First-principles data

one Al atom on a free-standing octahedral (1T) ZrS2 monolayer missing one S atom from the upper face and a nearest S atom from the lower face, saddle-point geometry for through-sheet diffusion by r2SCAN+rVV10 -> d_min(Al–S) 2.57 Å